{"compound": "Al1 N1", "system": "vanadium-on-Al substitution, charge +1, spin 1/2, about Cs symmetry, nucleus: Al with 4 N at 1.88 to 1.92 Å, 3.12 Å from the atom with the most spin", "method": "DD-PBE0 on HSE06 geometries", "remark": "sensitive to the k-mesh; rough, as it's sensitive to the k-mesh; the isotropic part lacks core polarization", "isotropic hyperfine parameter a for ²⁷Al [MHz]": 0.38, "²⁷Al anisotropic hyperfine constant b (A∥ = a + 2b) [MHz]": 0.48}
{"compound": "corundum (Al2O3)", "system": "vacancy-Ca pair (V_O–Ca_Al), charge 0, spin 1/2, about C1 symmetry, nucleus: Al with 5 O at 1.76 to 1.98 Å, 3.79 Å from the atom with the most spin", "method": "DD-PBE0 on HSE06 geometries", "remark": "the isotropic part lacks core polarization", "isotropic hyperfine parameter a for ²⁷Al [MHz]": 28.2, "²⁷Al anisotropic hyperfine constant b (A∥ = a + 2b) [MHz]": 4.97}